GGA-PBEsol run on SnCd6Se5Te2 [R3m] finished: volume = 30.8 Å³/atom
SevenNet-l3i5 (machine-learned potential) run on copper cobalt iridium telluride (Cu4Co3IrTe8) [R-3m] finished: bulk modulus = 69 GPa